Calculated properties

LDA gives Ti-alloyed polar Pca2₁ HfO2 with Ti on 12.5% of cation sites ((001) film, biaxial strain ε = -2%, one quasi-random cation arrangement in a Hf28Ti4O64 cell) (remark: not checked against measurements) an orientationally averaged static dielectric constant, clamped cell of 22.4, a κ along the surface normal of the film (static, fixed strain) of 22.4, a mean electronic dielectric constant of 5.50, an ε_a at fixed strain (static, long axis) of 20.3, an ε_22(0), electronic plus ionic, at fixed strain of 24.4 and an ε_c at fixed strain (static, polar axis) of 22.4.
PBEsol gives t-phase HfO2 (P42/nmc) with 12.5% Pr (cation-site basis) and 3.12% compensating O vacancies (O-site basis) (unstressed, disorder represented by a single Hf28Pr4O62 quasirandom cell) (remark: the same calculation in r2SCAN+rVV10 missed its lab check; the tetragonal cell is distorted, and is tetragonal only on average; the cell is held, and may deform if free) an orientationally averaged static dielectric constant, clamped cell of 39.8, a minimum principal value of the static relative permittivity tensor at fixed strain of 25.8, an intermediate principal low-frequency dielectric constant at constant strain, ionic plus electronic of 43.2 and a highest principal static relative permittivity at constant strain of 50.5.
r²SCAN gives indium-doped ZrO2 in the polar Pca2_1 phase, In on 6.25% of cation sites with compensating V_O on 1.56% of O sites ((001) film, biaxial strain ε = -2%, one quasi-random cation arrangement in a Zr30In2O63 cell) (remark: not checked against measurements) an orientationally averaged static dielectric constant, clamped cell of 23.7, a κ along the surface normal of the film (static, fixed strain) of 27.0, a mean electronic dielectric constant of 4.98, an ε_a at fixed strain (static, long axis) of 20.1, an ε_22(0), electronic plus ionic, at fixed strain of 24.1 and an ε_c at fixed strain (static, polar axis) of 27.0.
r2SCAN+rVV10 predicts that Sm-doped monoclinic ZrO2 (P21/c) with Sm on 12.5% of cation sites and charge-compensating vacancies on 3.12% of O sites (unstressed, disorder represented by a single Zr28Sm4O62 quasirandom cell) has an orientationally averaged static dielectric constant, clamped cell of 19.8, a minimum principal value of the static relative permittivity tensor at fixed strain of 16.9, an intermediate principal low-frequency dielectric constant at constant strain, ionic plus electronic of 20.5 and a highest principal static relative permittivity at constant strain of 22.1.
PBEsol predicts that a rutile TiO2 supercell (16 formula units) with 1 Al and 1 V substituting for Ti atoms (single-domain Cm phase, lowest-energy configuration sampled, clamped at its stress-free lattice, 0 K, parent rutile axes ordered a ≤ b) (remark: the same calculation in r2SCAN+rVV10 missed its lab check; the cell is polar, so this may be a frozen ferroelectric's response; undoped rutile TiO2 comes out much too soft) has an average total (electronic + ionic) dielectric constant of 219, an ε_a(0) of 182, an ε_b(0) of 182 and a static dielectric constant along c of 293.
LDA predicts that tetragonal (P42/nmc) ZrO2 with Y on 6.25% of the cation sites and compensating vacancies on 1.56% of the O sites (clamped to the polar phase's (111) plane at -3% biaxial strain, in its own lowest orientation, one quasi-random Zr30Y2O63 cell) (remark: the same calculation in r2SCAN+rVV10 missed its lab check) has an orientationally averaged static dielectric constant, clamped cell of 30.8, a static relative permittivity perpendicular to the film plane, strain held fixed, 4-fold axis inclined about 55° to the normal of 36.5, a minimum principal value of the static relative permittivity tensor at fixed strain of 21.9, an intermediate principal low-frequency dielectric constant at constant strain, ionic plus electronic of 29.7 and a highest principal static relative permittivity at constant strain of 40.9.
LDA predicts that t-phase HfO2 (space group P42/nmc) with 37.5 cation% Sn (unstressed, disorder represented by a single Hf20Sn12O64 quasirandom cell) (remark: the same calculation in r2SCAN+rVV10 missed its lab check; the tetragonal cell is distorted, and is tetragonal only on average; linear only in small fields) has an orientationally averaged static dielectric constant, clamped cell of 39.3, a minimum principal value of the static relative permittivity tensor at fixed strain of 17.2, an intermediate principal low-frequency dielectric constant at constant strain, ionic plus electronic of 48.3 and a highest principal static relative permittivity at constant strain of 52.3.
LDA gives Ba,Nb-codoped polar orthorhombic HfO2 (Pca2₁) with 3.12% Ba and 6.25% Nb on the cation sites (unstressed, disorder represented by a single Hf29Nb2BaO64 quasirandom cell) an orientationally averaged static dielectric constant, clamped cell of 23.0, an ε_a at fixed strain (static, long axis) of 20.8, an ε_22(0), electronic plus ionic, at fixed strain of 25.9 and an ε_c at fixed strain (static, polar axis) of 22.4.
PBEsol predicts that calcium-doped ZrO2 in the polar Pca2_1 phase, Ca on 3.12% of cation sites with compensating V_O on 1.56% of O sites ((001) film, biaxial strain ε = -1%, one quasi-random cation arrangement in a Zr31CaO63 cell) (remark: not checked against measurements) has an orientationally averaged static dielectric constant, clamped cell of 25.5, a κ along the surface normal of the film (static, fixed strain) of 28.0, a mean electronic dielectric constant of 5.44, an ε_a at fixed strain (static, long axis) of 21.8, an ε_22(0), electronic plus ionic, at fixed strain of 26.7 and an ε_c at fixed strain (static, polar axis) of 28.0.
LDA predicts that gadolinium-doped ZrO2 in the polar Pca2_1 phase, Gd on 6.25% of cation sites with compensating V_O on 1.56% of O sites ((111) film, biaxial strain ε = +2%, one quasi-random cation arrangement in a Zr30Gd2O63 cell) (remark: not checked against measurements) has an orientationally averaged static dielectric constant, clamped cell of 32.9, a κ along the surface normal of the film (static, fixed strain) of 32.4, a mean electronic dielectric constant of 5.40, an ε_a at fixed strain (static, long axis) of 22.8, an ε_22(0), electronic plus ionic, at fixed strain of 30.6 and an ε_c at fixed strain (static, polar axis) of 45.4.
LDA gives polar orthorhombic (Pca21) HfO2 ((011) film at -2% biaxial strain) (remark: not checked against measurements) an orientationally averaged static dielectric constant, clamped cell of 20.2, a κ along the surface normal of the film (static, fixed strain) of 21.8, a mean electronic dielectric constant of 5.17, an ε_a at fixed strain (static, long axis) of 17.8, an ε_22(0), electronic plus ionic, at fixed strain of 22.7 and an ε_c at fixed strain (static, polar axis) of 20.2.
r2SCAN+rVV10 predicts that Pca2₁ HfO2 with 6.25% La on cation sites and 3.12% F on anion sites (unstressed, disorder represented by a single Hf30La2O62F2 quasirandom cell) has an orientationally averaged static dielectric constant, clamped cell of 21.7, an ε_a at fixed strain (static, long axis) of 19.0, an ε_22(0), electronic plus ionic, at fixed strain of 23.3 and an ε_c at fixed strain (static, polar axis) of 22.6.
LDA gives rutile-phase TiO2 containing 1 Be in place of Ti and 1 vacant O site per 12 formula units (lowest-energy arrangement identified, unstressed, P1, a ≤ b in the ideal rutile setting, single-domain constant-strain response at 0 K) (remark: the same calculation in r2SCAN+rVV10 missed its lab check; the cell is polar, so this may be a frozen ferroelectric's response; undoped rutile TiO2 comes out much too soft) an average total (electronic + ionic) dielectric constant of 105, an ε_a(0) of 78.9, an ε_b(0) of 78.1 and a static dielectric constant along c of 159.
PBEsol gives Si-doped monoclinic Hf0.5Zr0.5O2 (P21/c) with 6.25% of cation sites doped and uncompensated O vacancies on 3.12% of O sites (unstressed, disorder represented by a single Hf15Zr15Si2O62 quasirandom cell) (remark: not checked against measurements) an orientationally averaged static dielectric constant, clamped cell of 20.0, a mean electronic dielectric constant of 5.47, a minimum principal value of the static relative permittivity tensor at fixed strain of 17.1, an intermediate principal low-frequency dielectric constant at constant strain, ionic plus electronic of 20.5 and a highest principal static relative permittivity at constant strain of 22.4.
HSE06 predicts that Gd,Ta-codoped polar orthorhombic ZrO2 (Pca2₁) with 6.25% Gd and 6.25% Ta on the cation sites (unstressed, disorder represented by a single Zr28Gd2Ta2O64 quasirandom cell) has an orientationally averaged static dielectric constant, clamped cell of 25.6, an ε_a at fixed strain (static, long axis) of 21.5, an ε_22(0), electronic plus ionic, at fixed strain of 28.0 and an ε_c at fixed strain (static, polar axis) of 27.4.
r2SCAN+rVV10 with PBEsol's Born charges and ε∞ gives rock-salt MgO with 4 Be for Mg in 16 formula units (one quasi-random cell, (111) film at +2% biaxial strain, space group P1, pseudocubic axes a ≤ b ≤ c, single domain at 0 K and fixed strain) (remark: this method missed its lab check; for one orientation of the dopants; r2SCAN+rVV10 misses the rise in permittivity seen in real (Be,Mg)O films) an average total (electronic + ionic) dielectric constant of 10.1, a static ε_r perpendicular to the film surface of 9.63, an ε_a(0) of 9.77, an ε_b(0) of 10.2 and a static dielectric constant along c of 10.4.